Relaxed structures from a DFT study of the etch step (*O)3SiF + HF(g) + HF(g) → (*O)2SiF2 + *OH + HF(g) (HF breaking the Si-O back bond, with a second HF as the proton's relay) on amorphous SiO2 with 4.1 F per nm²

They can include metastable forms, forms that only their symmetry keeps from distorting, and reference structures, such as a clean host or a free molecule. Many lattices were held, and may come from another functional. Learned potentials proposed many of the starting structures, and made any amorphous part.

A slab (8 F, 8 H, 54 O and 29 Si atoms), relaxed in r2SCAN+rVV10 with the first 34 atoms held:
99
Lattice="12.0481 0 0 -0.1842 12.0409 0 0 0 27.5" pbc="T T F"
H 6.495 8.504 6
H 1.397 2.37 6.221
H 5.891 4.253 6.189
H 11.44 11.547 6.235
O 0.269 11.591 6.618
O 0.771 2.226 6.933
O 8.161 3.645 7.092
H 10.633 4.226 7.212
Si 6.606 3.958 7.436
Si 6.571 8.685 7.449
Si 0.771 0.764 7.654
O 7.192 10.182 7.743
H 2.94 4.14 7.884
Si 9.444 3.98 8.027
O 5.941 2.668 8.148
O 7.549 7.546 8.092
O 5.076 8.57 8.086
O 2.237 0.405 8.21
O 6.488 5.182 8.481
O 9.145 0.083 8.704
O 11.695 0.874 8.784
O 9.067 5.368 8.81
O 3.884 10.753 8.875
O 9.703 2.679 8.951
Si 7.654 6.183 8.968
Si 7.948 10.878 9
Si 3.326 0.06 9.347
Si 10.2 1.178 9.301
Si 4.285 9.267 9.312
O 8.806 9.659 9.647
O 2.968 8.441 9.835
O 6.863 11.426 10.101
O 5.329 9.28 10.562
O 2.308 11.819 10.685
Si 3.011 4.303 9.327
O 3.013 5.899 9.457
O 4.474 1.162 9.658
Si 5.352 2.517 9.657
O 4.379 3.75 9.99
O 1.796 3.604 10.138
O 7.308 6.449 10.521
Si 2.85 7.022 10.575
O 6.535 2.624 10.78
O 10.34 1.102 10.905
Si 9.183 9.477 11.223
O 1.406 6.79 11.282
O 11.728 3.305 11.537
O 10.66 10.02 11.503
O 4.13 7.033 11.582
Si 1.302 3.319 11.659
O 9.007 7.96 11.734
Si 7.095 11.484 11.71
O 9.045 3.18 11.77
Si 10.47 2.375 11.91
Si 4.969 8.394 11.922
Si 7.617 2.432 11.959
Si 7.661 7.081 11.957
Si 2.001 0.288 12.136
O 7.946 0.863 12.076
O 8.145 10.345 12.1
O 1.932 1.915 12.178
O 0.317 11.806 12.354
O 6.408 7.954 12.522
O 1.722 4.574 12.631
Si 1.189 6.112 12.747
O 5.841 11.349 12.727
Si 11.41 10.605 12.81
O 3.998 9.257 12.878
O 7.994 5.926 13.032
O 2.742 11.607 13.254
O 10.751 1.843 13.397
O 11.721 6.093 13.355
O 0.218 9.346 13.354
O 7.069 2.824 13.462
H 5.887 4 13.537
F 5.137 4.583 13.535
O 1.934 7.185 13.727
O 10.358 11.266 13.875
Si 3.356 10.281 13.961
H 4.027 3.412 14.101
F 3.711 2.567 14.353
Si 1.141 8.474 14.365
Si 5.897 11.371 14.371
Si 10.288 0.725 14.456
Si 8.548 5.694 14.517
F 9.171 4.242 14.581
O 8.764 1.101 14.837
Si 7.378 1.917 14.821
F 7.128 10.509 14.841
O 6.215 0.823 14.932
Si 11.315 6.482 14.896
O 9.719 6.719 14.933
O 2.272 9.495 14.883
O 4.545 10.742 14.943
O 0.081 7.795 15.4
F 7.372 5.79 15.541
F 11.156 0.864 15.756
F 11.682 5.279 15.838
F 7.27 2.904 16.027

A slab (8 F, 8 H, 54 O and 29 Si atoms), relaxed in r2SCAN+rVV10 with the first 34 atoms held:
99
Lattice="12.0481 0 0 -0.1842 12.0409 0 0 0 27.5" pbc="T T F"
H 6.495 8.504 6
H 1.397 2.37 6.221
H 5.891 4.253 6.189
H 11.44 11.547 6.235
O 0.269 11.591 6.618
O 0.771 2.226 6.933
O 8.161 3.645 7.092
H 10.633 4.226 7.212
Si 6.606 3.958 7.436
Si 6.571 8.685 7.449
Si 0.771 0.764 7.654
O 7.192 10.182 7.743
H 2.94 4.14 7.884
Si 9.444 3.98 8.027
O 5.941 2.668 8.148
O 7.549 7.546 8.092
O 5.076 8.57 8.086
O 2.237 0.405 8.21
O 6.488 5.182 8.481
O 9.145 0.083 8.704
O 11.695 0.874 8.784
O 9.067 5.368 8.81
O 3.884 10.753 8.875
O 9.703 2.679 8.951
Si 7.654 6.183 8.968
Si 7.948 10.878 9
Si 3.326 0.06 9.347
Si 10.2 1.178 9.301
Si 4.285 9.267 9.312
O 8.806 9.659 9.647
O 2.968 8.441 9.835
O 6.863 11.426 10.101
O 5.329 9.28 10.562
O 2.308 11.819 10.685
Si 2.94 4.272 9.349
O 2.961 5.869 9.497
Si 5.338 2.521 9.639
O 4.479 1.149 9.658
O 4.309 3.706 10
O 1.709 3.581 10.178
O 7.358 6.491 10.525
Si 2.862 7.024 10.592
O 6.583 2.661 10.651
O 10.266 1.028 10.902
Si 9.279 9.547 11.199
O 1.45 6.805 11.359
O 10.83 9.915 11.385
O 4.163 7.036 11.574
Si 1.284 3.254 11.723
Si 7.162 11.559 11.708
O 9.042 3.142 11.81
O 11.723 3.066 11.785
O 9.008 8.071 11.781
Si 4.994 8.403 11.921
Si 10.367 2.208 12.017
Si 7.518 2.58 11.972
Si 7.704 7.133 11.96
O 8.412 10.608 12.052
Si 2.062 0.285 12.15
O 7.708 0.996 12.199
O 2.056 1.911 12.239
O 0.367 11.812 12.336
O 6.43 7.972 12.524
O 1.699 4.533 12.658
Si 11.637 10.442 12.678
Si 1.227 6.083 12.797
O 5.989 11.13 12.752
O 4.028 9.241 12.905
O 8.07 5.989 13.026
O 0.602 9.247 13.067
O 6.898 3.365 13.225
O 2.809 11.615 13.269
O 11.744 6.127 13.364
O 10.39 1.499 13.463
H 6.115 3.118 13.733
O 2.022 7.067 13.839
O 10.651 10.884 13.894
Si 3.436 10.297 13.985
Si 1.28 8.453 14.315
F 9.443 4.2 14.367
Si 8.678 5.571 14.435
Si 6.12 11.073 14.378
Si 10.671 0.33 14.53
F 7.091 9.9 14.788
Si 11.348 6.566 14.892
O 2.36 9.494 14.912
O 4.643 10.786 14.94
O 6.89 0.392 15.006
O 9.739 6.664 14.983
F 12.009 0.678 15.287
O 0.054 7.958 15.273
F 5.414 3.559 15.454
F 7.514 5.414 15.495
O 9.477 0.301 15.605
H 6.141 4.104 15.661
F 11.844 5.454 15.891
Si 8.038 0.845 16.041
F 8.031 2.414 16.116
F 7.712 0.296 17.472

A slab (8 F, 8 H, 54 O and 29 Si atoms), relaxed in r2SCAN+rVV10 with the first 34 atoms held:
99
Lattice="12.0481 0 0 -0.1842 12.0409 0 0 0 27.5" pbc="T T F"
H 6.495 8.504 6
H 1.397 2.37 6.221
H 5.891 4.253 6.189
H 11.44 11.547 6.235
O 0.269 11.591 6.618
O 0.771 2.226 6.933
O 8.161 3.645 7.092
H 10.633 4.226 7.212
Si 6.606 3.958 7.436
Si 6.571 8.685 7.449
Si 0.771 0.764 7.654
O 7.192 10.182 7.743
H 2.94 4.14 7.884
Si 9.444 3.98 8.027
O 5.941 2.668 8.148
O 7.549 7.546 8.092
O 5.076 8.57 8.086
O 2.237 0.405 8.21
O 6.488 5.182 8.481
O 9.145 0.083 8.704
O 11.695 0.874 8.784
O 9.067 5.368 8.81
O 3.884 10.753 8.875
O 9.703 2.679 8.951
Si 7.654 6.183 8.968
Si 7.948 10.878 9
Si 3.326 0.06 9.347
Si 10.2 1.178 9.301
Si 4.285 9.267 9.312
O 8.806 9.659 9.647
O 2.968 8.441 9.835
O 6.863 11.426 10.101
O 5.329 9.28 10.562
O 2.308 11.819 10.685
Si 3.01 4.289 9.332
O 2.993 5.885 9.478
O 4.478 1.16 9.628
Si 5.359 2.516 9.663
O 4.382 3.75 9.989
O 1.8 3.574 10.148
O 7.304 6.458 10.52
Si 2.845 7.024 10.58
O 6.59 2.663 10.726
O 10.333 1.096 10.905
Si 9.196 9.473 11.216
O 1.404 6.808 11.3
O 11.713 3.302 11.545
O 10.687 9.981 11.487
O 4.127 7.039 11.59
Si 1.285 3.313 11.664
O 9.004 7.962 11.74
Si 7.113 11.49 11.707
O 9.042 3.186 11.767
Si 10.451 2.371 11.909
Si 4.971 8.4 11.922
Si 7.598 2.458 11.964
Si 7.661 7.082 11.956
Si 1.993 0.287 12.131
O 7.92 0.879 12.07
O 8.186 10.37 12.097
O 1.889 1.914 12.235
O 0.308 11.797 12.324
F 4.607 1.784 12.401
O 6.407 7.957 12.526
O 1.708 4.573 12.63
Si 1.182 6.112 12.754
Si 11.426 10.583 12.789
O 5.885 11.287 12.75
O 4.004 9.26 12.89
O 7.986 5.925 13.031
H 4.264 2.073 13.239
O 0.257 9.343 13.34
O 2.707 11.595 13.27
O 10.721 1.823 13.397
O 11.71 6.101 13.355
O 7.112 2.828 13.48
O 1.933 7.165 13.752
O 10.372 11.229 13.861
Si 3.345 10.277 13.966
Si 10.28 0.684 14.439
Si 1.145 8.465 14.374
Si 5.908 11.354 14.377
Si 8.537 5.676 14.513
F 9.18 4.234 14.587
O 8.743 1.012 14.829
Si 7.415 1.92 14.794
F 3.98 2.179 14.809
O 6.186 0.844 14.927
Si 11.3 6.488 14.894
O 9.702 6.71 14.935
O 2.283 9.479 14.904
F 7.123 10.53 14.932
O 4.53 10.776 14.946
H 4.723 1.639 15.06
O 0.06 7.807 15.396
F 7.361 5.767 15.538
F 11.14 0.836 15.744
F 11.682 5.292 15.841
F 7.317 2.839 16.058

A slab (8 F, 8 H, 54 O and 29 Si atoms), relaxed in r2SCAN+rVV10 with the first 34 atoms held:
99
Lattice="12.0481 0 0 -0.1842 12.0409 0 0 0 27.5" pbc="T T F"
H 6.495 8.504 6
H 1.397 2.37 6.221
H 5.891 4.253 6.189
H 11.44 11.547 6.235
O 0.269 11.591 6.618
O 0.771 2.226 6.933
O 8.161 3.645 7.092
H 10.633 4.226 7.212
Si 6.606 3.958 7.436
Si 6.571 8.685 7.449
Si 0.771 0.764 7.654
O 7.192 10.182 7.743
H 2.94 4.14 7.884
Si 9.444 3.98 8.027
O 5.941 2.668 8.148
O 7.549 7.546 8.092
O 5.076 8.57 8.086
O 2.237 0.405 8.21
O 6.488 5.182 8.481
O 9.145 0.083 8.704
O 11.695 0.874 8.784
O 9.067 5.368 8.81
O 3.884 10.753 8.875
O 9.703 2.679 8.951
Si 7.654 6.183 8.968
Si 7.948 10.878 9
Si 3.326 0.06 9.347
Si 10.2 1.178 9.301
Si 4.285 9.267 9.312
O 8.806 9.659 9.647
O 2.968 8.441 9.835
O 6.863 11.426 10.101
O 5.329 9.28 10.562
O 2.308 11.819 10.685
Si 3.012 4.303 9.327
O 3.014 5.898 9.459
O 4.474 1.161 9.658
Si 5.352 2.517 9.657
O 4.379 3.749 9.991
O 1.798 3.603 10.139
O 7.308 6.449 10.521
Si 2.85 7.023 10.576
O 6.538 2.623 10.776
O 10.342 1.104 10.904
Si 9.184 9.478 11.222
O 1.405 6.791 11.282
O 11.729 3.308 11.539
O 10.661 10.022 11.501
O 4.129 7.034 11.583
Si 1.303 3.32 11.66
O 9.008 7.961 11.734
Si 7.095 11.484 11.71
O 9.045 3.181 11.767
Si 10.47 2.377 11.909
Si 4.97 8.394 11.923
Si 7.618 2.432 11.956
Si 7.663 7.081 11.957
Si 2.001 0.289 12.135
O 7.947 0.863 12.076
O 8.145 10.344 12.1
O 1.931 1.917 12.181
O 0.317 11.807 12.354
O 6.409 7.953 12.522
O 1.724 4.576 12.631
Si 1.189 6.115 12.748
O 5.84 11.347 12.726
Si 11.407 10.608 12.809
O 3.998 9.258 12.878
O 8.002 5.926 13.031
O 2.743 11.609 13.253
O 10.748 1.846 13.397
F 5.195 4.648 13.398
O 11.721 6.093 13.356
O 0.213 9.35 13.357
O 7.068 2.828 13.457
H 5.929 4.048 13.469
O 1.932 7.189 13.727
O 10.351 11.27 13.871
H 4.098 3.48 13.967
Si 3.355 10.282 13.961
F 3.846 2.62 14.241
Si 1.137 8.478 14.366
Si 5.896 11.37 14.369
Si 10.28 0.729 14.454
Si 8.549 5.692 14.519
F 9.167 4.238 14.584
O 8.758 1.11 14.835
Si 7.369 1.922 14.817
F 7.128 10.508 14.839
O 6.212 0.822 14.93
Si 11.317 6.48 14.899
O 9.721 6.712 14.94
O 2.268 9.5 14.884
O 4.545 10.739 14.943
O 0.079 7.796 15.401
F 7.366 5.789 15.535
F 11.146 0.864 15.757
F 11.692 5.278 15.839
F 7.254 2.907 16.025

A slab (8 F, 8 H, 54 O and 29 Si atoms), relaxed in r2SCAN+rVV10 with the first 34 atoms held:
99
Lattice="12.0481 0 0 -0.1842 12.0409 0 0 0 27.5" pbc="T T F"
H 6.495 8.504 6
H 1.397 2.37 6.221
H 5.891 4.253 6.189
H 11.44 11.547 6.235
O 0.269 11.591 6.618
O 0.771 2.226 6.933
O 8.161 3.645 7.092
H 10.633 4.226 7.212
Si 6.606 3.958 7.436
Si 6.571 8.685 7.449
Si 0.771 0.764 7.654
O 7.192 10.182 7.743
H 2.94 4.14 7.884
Si 9.444 3.98 8.027
O 5.941 2.668 8.148
O 7.549 7.546 8.092
O 5.076 8.57 8.086
O 2.237 0.405 8.21
O 6.488 5.182 8.481
O 9.145 0.083 8.704
O 11.695 0.874 8.784
O 9.067 5.368 8.81
O 3.884 10.753 8.875
O 9.703 2.679 8.951
Si 7.654 6.183 8.968
Si 7.948 10.878 9
Si 3.326 0.06 9.347
Si 10.2 1.178 9.301
Si 4.285 9.267 9.312
O 8.806 9.659 9.647
O 2.968 8.441 9.835
O 6.863 11.426 10.101
O 5.329 9.28 10.562
O 2.308 11.819 10.685
Si 3.014 4.297 9.329
O 3.006 5.892 9.468
O 4.471 1.164 9.66
Si 5.361 2.517 9.664
O 4.384 3.75 9.99
O 1.806 3.587 10.147
O 7.305 6.462 10.517
Si 2.847 7.024 10.578
O 6.537 2.623 10.789
O 10.345 1.097 10.903
Si 9.184 9.48 11.221
O 1.404 6.799 11.289
O 11.737 3.282 11.547
O 10.664 10.021 11.49
O 4.129 7.034 11.587
Si 1.306 3.315 11.668
O 9.008 7.965 11.741
Si 7.105 11.496 11.707
O 9.048 3.184 11.753
Si 10.46 2.369 11.911
Si 4.97 8.397 11.921
Si 7.614 2.446 11.986
Si 7.663 7.082 11.956
Si 2 0.291 12.133
O 7.957 0.869 12.057
O 8.147 10.348 12.103
O 1.964 1.924 12.215
O 0.313 11.823 12.342
O 6.407 7.955 12.524
O 1.712 4.579 12.633
O 5.847 11.35 12.725
Si 1.175 6.117 12.75
Si 11.413 10.611 12.794
O 3.995 9.259 12.877
O 7.984 5.92 13.022
O 11.704 6.104 13.347
O 0.239 9.36 13.327
O 2.739 11.612 13.257
O 10.727 1.836 13.401
O 7.111 2.814 13.483
O 1.921 7.184 13.737
O 10.357 11.256 13.861
Si 3.346 10.277 13.961
Si 1.128 8.481 14.361
Si 5.87 11.404 14.363
Si 10.275 0.711 14.458
Si 8.532 5.674 14.508
F 9.191 4.242 14.576
O 8.743 1.038 14.834
Si 7.386 1.922 14.832
F 7.098 10.499 14.837
O 6.182 0.851 14.911
Si 11.287 6.498 14.886
O 9.69 6.723 14.92
O 2.264 9.497 14.886
O 4.536 10.747 14.939
O 0.045 7.821 15.381
F 7.354 5.774 15.527
F 11.161 0.862 15.744
F 11.669 5.305 15.836
H 8.474 10.376 15.856
F 7.312 2.891 16.051
F 9.119 10.561 16.509
H 8.149 11.735 17.344
F 7.595 0.255 17.465

A slab (8 F, 8 H, 54 O and 29 Si atoms), relaxed in r2SCAN+rVV10 with the first 34 atoms held:
99
Lattice="12.0481 0 0 -0.1842 12.0409 0 0 0 27.5" pbc="T T F"
H 6.495 8.504 6
H 1.397 2.37 6.221
H 5.891 4.253 6.189
H 11.44 11.547 6.235
O 0.269 11.591 6.618
O 0.771 2.226 6.933
O 8.161 3.645 7.092
H 10.633 4.226 7.212
Si 6.606 3.958 7.436
Si 6.571 8.685 7.449
Si 0.771 0.764 7.654
O 7.192 10.182 7.743
H 2.94 4.14 7.884
Si 9.444 3.98 8.027
O 5.941 2.668 8.148
O 7.549 7.546 8.092
O 5.076 8.57 8.086
O 2.237 0.405 8.21
O 6.488 5.182 8.481
O 9.145 0.083 8.704
O 11.695 0.874 8.784
O 9.067 5.368 8.81
O 3.884 10.753 8.875
O 9.703 2.679 8.951
Si 7.654 6.183 8.968
Si 7.948 10.878 9
Si 3.326 0.06 9.347
Si 10.2 1.178 9.301
Si 4.285 9.267 9.312
O 8.806 9.659 9.647
O 2.968 8.441 9.835
O 6.863 11.426 10.101
O 5.329 9.28 10.562
O 2.308 11.819 10.685
Si 3.014 4.298 9.329
O 2.983 5.895 9.467
O 4.467 1.17 9.662
Si 5.358 2.523 9.664
O 4.399 3.773 9.962
O 1.819 3.582 10.159
O 7.303 6.457 10.518
Si 2.841 7.024 10.579
O 6.554 2.626 10.77
O 10.342 1.094 10.903
Si 9.183 9.483 11.221
O 1.4 6.809 11.303
O 11.734 3.293 11.544
O 10.666 10.01 11.492
O 4.127 7.031 11.583
O 9.05 3.186 11.743
Si 1.309 3.312 11.676
O 9.007 7.966 11.739
Si 7.1 11.497 11.708
Si 10.463 2.372 11.903
Si 7.664 7.087 11.948
Si 4.968 8.392 11.92
Si 7.614 2.451 11.973
Si 1.996 0.285 12.134
O 7.945 0.872 12.075
O 8.149 10.353 12.099
O 1.914 1.907 12.222
O 0.315 11.795 12.345
O 6.404 7.942 12.528
O 1.695 4.581 12.646
O 5.843 11.344 12.723
Si 1.172 6.118 12.758
Si 11.41 10.596 12.8
F 4.363 3.151 12.852
O 3.999 9.251 12.883
O 8.008 5.919 13.013
O 0.223 9.339 13.343
O 2.739 11.606 13.256
O 10.72 1.832 13.394
H 4.612 3.901 13.355
O 11.698 6.113 13.365
O 7.148 2.839 13.486
O 1.919 7.175 13.756
O 10.356 11.247 13.867
Si 3.355 10.28 13.961
F 4.983 5.292 14.264
Si 1.133 8.479 14.371
Si 5.894 11.384 14.364
Si 10.279 0.705 14.45
F 9.25 4.216 14.547
Si 8.59 5.642 14.47
Si 7.395 1.913 14.808
H 5.752 5.344 14.797
O 6.199 0.842 14.917
O 8.759 1.048 14.869
Si 11.309 6.495 14.91
O 2.269 9.498 14.887
F 7.118 10.52 14.851
O 4.542 10.751 14.941
O 9.701 6.693 14.964
O 0.055 7.821 15.407
F 7.357 5.668 15.469
F 11.176 0.85 15.732
F 11.7 5.301 15.855
F 7.303 2.875 16.045

A slab (7 F, 7 H, 54 O and 29 Si atoms), relaxed in r2SCAN+rVV10 with the first 34 atoms held:
97
Lattice="12.0481 0 0 -0.1842 12.0409 0 0 0 27.5" pbc="T T F"
H 6.495 8.504 6
H 1.397 2.37 6.221
H 5.891 4.253 6.189
H 11.44 11.547 6.235
O 0.269 11.591 6.618
O 0.771 2.226 6.933
O 8.161 3.645 7.092
H 10.633 4.226 7.212
Si 6.606 3.958 7.436
Si 6.571 8.685 7.449
Si 0.771 0.764 7.654
O 7.192 10.182 7.743
H 2.94 4.14 7.884
Si 9.444 3.98 8.027
O 5.941 2.668 8.148
O 7.549 7.546 8.092
O 5.076 8.57 8.086
O 2.237 0.405 8.21
O 6.488 5.182 8.481
O 9.145 0.083 8.704
O 11.695 0.874 8.784
O 9.067 5.368 8.81
O 3.884 10.753 8.875
O 9.703 2.679 8.951
Si 7.654 6.183 8.968
Si 7.948 10.878 9
Si 3.326 0.06 9.347
Si 10.2 1.178 9.301
Si 4.285 9.267 9.312
O 8.806 9.659 9.647
O 2.968 8.441 9.835
O 6.863 11.426 10.101
O 5.329 9.28 10.562
O 2.308 11.819 10.685
Si 2.936 4.271 9.349
O 2.953 5.869 9.496
Si 5.338 2.524 9.643
O 4.48 1.15 9.66
O 4.305 3.707 9.998
O 1.702 3.581 10.179
O 7.351 6.487 10.522
Si 2.859 7.024 10.591
O 6.586 2.681 10.654
O 10.262 1.039 10.905
Si 9.285 9.535 11.195
O 1.448 6.806 11.362
O 10.838 9.895 11.383
O 4.159 7.036 11.573
Si 1.276 3.256 11.724
Si 7.17 11.542 11.707
O 11.712 3.075 11.792
O 9.007 8.061 11.774
O 9.023 3.135 11.875
Si 4.989 8.403 11.919
Si 10.36 2.209 12.03
Si 7.493 2.56 11.987
Si 7.695 7.133 11.955
Si 2.059 0.285 12.149
O 8.426 10.598 12.052
O 7.722 0.977 12.189
O 2.039 1.908 12.239
O 0.365 11.8 12.328
O 6.426 7.978 12.517
O 1.697 4.532 12.661
Si 11.646 10.426 12.674
O 6.005 11.093 12.749
Si 1.232 6.083 12.8
O 4.021 9.243 12.903
O 8.051 5.992 13.027
O 0.616 9.237 13.067
O 6.672 3.228 13.201
O 2.805 11.617 13.27
O 11.751 6.129 13.371
O 10.4 1.493 13.475
O 2.035 7.062 13.841
O 10.664 10.873 13.894
Si 3.435 10.302 13.983
H 7.005 3.103 14.097
Si 1.297 8.449 14.318
Si 6.137 10.983 14.37
Si 10.724 0.322 14.528
F 9.249 4.262 14.509
Si 8.605 5.701 14.493
F 7.038 9.75 14.759
Si 11.343 6.587 14.889
O 2.368 9.495 14.917
O 4.648 10.783 14.936
O 6.986 0.25 15.021
O 9.742 6.751 14.955
F 0.043 0.663 15.237
O 0.078 7.959 15.283
F 7.431 5.707 15.53
O 9.572 0.311 15.654
F 11.781 5.459 15.897
Si 8.099 0.799 16.034
F 7.981 2.37 15.963
F 7.783 0.357 17.502

A slab (7 F, 7 H, 54 O and 29 Si atoms), relaxed in r2SCAN+rVV10 with the first 34 atoms held:
97
Lattice="12.0481 0 0 -0.1842 12.0409 0 0 0 27.5" pbc="T T F"
H 6.495 8.504 6
H 1.397 2.37 6.221
H 5.891 4.253 6.189
H 11.44 11.547 6.235
O 0.269 11.591 6.618
O 0.771 2.226 6.933
O 8.161 3.645 7.092
H 10.633 4.226 7.212
Si 6.606 3.958 7.436
Si 6.571 8.685 7.449
Si 0.771 0.764 7.654
O 7.192 10.182 7.743
H 2.94 4.14 7.884
Si 9.444 3.98 8.027
O 5.941 2.668 8.148
O 7.549 7.546 8.092
O 5.076 8.57 8.086
O 2.237 0.405 8.21
O 6.488 5.182 8.481
O 9.145 0.083 8.704
O 11.695 0.874 8.784
O 9.067 5.368 8.81
O 3.884 10.753 8.875
O 9.703 2.679 8.951
Si 7.654 6.183 8.968
Si 7.948 10.878 9
Si 3.326 0.06 9.347
Si 10.2 1.178 9.301
Si 4.285 9.267 9.312
O 8.806 9.659 9.647
O 2.968 8.441 9.835
O 6.863 11.426 10.101
O 5.329 9.28 10.562
O 2.308 11.819 10.685
Si 2.96 4.272 9.35
O 2.99 5.869 9.496
Si 5.346 2.513 9.639
O 4.482 1.147 9.659
O 4.329 3.704 10.007
O 1.726 3.583 10.172
O 7.329 6.464 10.525
O 6.613 2.636 10.636
Si 2.867 7.024 10.59
O 10.268 1.06 10.907
Si 9.23 9.507 11.213
O 1.447 6.797 11.339
O 10.764 9.915 11.432
O 4.158 7.044 11.584
Si 1.282 3.261 11.712
Si 7.134 11.54 11.709
O 11.713 3.117 11.752
O 9.002 8.01 11.759
O 9.034 3.169 11.88
Si 4.991 8.411 11.929
Si 10.382 2.235 12.027
Si 7.542 2.527 11.951
Si 7.678 7.103 11.959
Si 2.028 0.276 12.142
O 8.288 10.489 12.082
O 7.815 0.956 12.166
O 2.007 1.899 12.227
O 0.335 11.79 12.293
O 6.429 7.981 12.526
O 1.71 4.533 12.651
Si 11.596 10.448 12.706
O 5.88 11.293 12.714
Si 1.227 6.079 12.78
O 4.035 9.257 12.913
O 8.006 5.955 13.042
O 0.555 9.246 13.1
O 6.725 3.135 13.206
O 11.741 6.112 13.34
O 2.762 11.6 13.266
O 10.439 1.561 13.483
O 2.019 7.068 13.815
O 10.637 10.936 13.923
F 4.306 2.633 13.977
Si 3.414 10.298 13.988
Si 1.267 8.438 14.32
Si 5.933 11.516 14.338
Si 5.819 2.551 14.397
Si 10.766 0.394 14.556
Si 8.452 5.805 14.574
O 6.203 1.032 14.742
F 8.828 4.3 14.848
Si 11.321 6.548 14.86
O 9.726 6.728 14.925
O 2.356 9.473 14.914
O 4.599 10.847 14.938
F 7.19 10.789 14.923
F 0.167 0.712 15.118
O 0.066 7.905 15.287
F 7.273 6.202 15.523
O 9.676 0.383 15.734
F 6.024 3.438 15.67
F 11.738 5.394 15.848
H 9.375 1.223 16.088

A slab (7 F, 7 H, 54 O and 29 Si atoms), relaxed in r2SCAN+rVV10 with the first 34 atoms held:
97
Lattice="12.0481 0 0 -0.1842 12.0409 0 0 0 27.5" pbc="T T F"
H 6.495 8.504 6
H 1.397 2.37 6.221
H 5.891 4.253 6.189
H 11.44 11.547 6.235
O 0.269 11.591 6.618
O 0.771 2.226 6.933
O 8.161 3.645 7.092
H 10.633 4.226 7.212
Si 6.606 3.958 7.436
Si 6.571 8.685 7.449
Si 0.771 0.764 7.654
O 7.192 10.182 7.743
H 2.94 4.14 7.884
Si 9.444 3.98 8.027
O 5.941 2.668 8.148
O 7.549 7.546 8.092
O 5.076 8.57 8.086
O 2.237 0.405 8.21
O 6.488 5.182 8.481
O 9.145 0.083 8.704
O 11.695 0.874 8.784
O 9.067 5.368 8.81
O 3.884 10.753 8.875
O 9.703 2.679 8.951
Si 7.654 6.183 8.968
Si 7.948 10.878 9
Si 3.326 0.06 9.347
Si 10.2 1.178 9.301
Si 4.285 9.267 9.312
O 8.806 9.659 9.647
O 2.968 8.441 9.835
O 6.863 11.426 10.101
O 5.329 9.28 10.562
O 2.308 11.819 10.685
Si 2.958 4.271 9.35
O 2.987 5.869 9.496
Si 5.345 2.513 9.639
O 4.483 1.147 9.659
O 4.327 3.704 10.007
O 1.724 3.582 10.174
O 7.329 6.465 10.524
O 6.612 2.638 10.637
Si 2.867 7.024 10.59
O 10.267 1.06 10.907
Si 9.232 9.508 11.213
O 1.447 6.798 11.34
O 10.765 9.916 11.431
O 4.159 7.043 11.583
Si 1.283 3.26 11.716
Si 7.134 11.539 11.708
O 11.714 3.111 11.76
O 9.003 8.011 11.759
O 9.033 3.168 11.879
Si 4.991 8.41 11.928
Si 10.379 2.232 12.029
Si 7.54 2.527 11.952
Si 7.68 7.104 11.959
Si 2.031 0.277 12.143
O 8.29 10.491 12.082
O 7.812 0.956 12.167
O 2.015 1.9 12.23
O 0.338 11.792 12.293
O 6.43 7.98 12.526
O 1.709 4.533 12.652
Si 11.599 10.449 12.704
O 5.88 11.289 12.712
Si 1.227 6.08 12.781
O 4.035 9.254 12.912
O 8.008 5.955 13.039
O 0.56 9.248 13.097
O 6.722 3.134 13.208
O 11.741 6.113 13.341
O 2.766 11.6 13.266
O 10.428 1.556 13.485
O 2.019 7.069 13.816
O 10.642 10.935 13.923
Si 3.417 10.298 13.988
F 4.325 2.696 14.081
Si 1.269 8.441 14.318
Si 5.936 11.513 14.336
Si 5.851 2.56 14.43
Si 10.776 0.394 14.556
Si 8.468 5.788 14.566
O 6.204 1.027 14.738
F 8.878 4.287 14.811
Si 11.323 6.551 14.861
O 9.727 6.728 14.926
O 2.357 9.475 14.914
O 4.604 10.842 14.937
F 7.197 10.79 14.918
F 0.182 0.725 15.099
O 0.066 7.91 15.284
F 7.287 6.148 15.528
F 6.141 3.417 15.707
O 9.704 0.374 15.751
F 11.743 5.399 15.85
H 9.472 1.203 16.174
